Computed values

| Crystal | Space group | Case | Functional | Result |
|---|---|---|---|---|
| Ni5Pt | C2/m | (010) surface, ending in 2 Ni over NiPt | r²SCAN | site-projected magnetic moment of the outermost Ni atoms 0.96 μB; site-projected magnetic moment of the outermost Pt atoms 0.32 μB |
| monoclinic ZnAs$_{2}$(0 0 1) slab | - | ZnAs termination above ZnAs and 2 As, from the bulk band edges | HSE06 | conduction band minimum below the vacuum level 3.9 eV |